Compound  Case  Method  Remark  Calculated mean energy of the second-lowest majority-spin impurity band in the gap (above the valence band edge) [eV]  Calculated bottom of the second-lowest majority-spin impurity band in the gap (above the valence band edge) [eV]  Calculated top of the second-lowest majority-spin impurity band in the gap (above the valence band edge) [eV]  Filling of the second-lowest majority-spin impurity band in the gap [%]  Share on Ga of the second-lowest majority-spin impurity band in the gap [%]  Neighbor-atom character around Ga of the second-lowest in-gap impurity band in the majority-spin channel [%]
3C-SiC (F-43m) with Ga on 3.12% of the C sites (1.5×10²¹ cm⁻³)  periodic array of neutral dopants, at the undoped r2SCAN lattice, no spin-orbit coupling  LAK on r2SCAN geometries  not checked against measurements; the valence band edge is ill-defined  0.91  0.78  1.08  100  29  24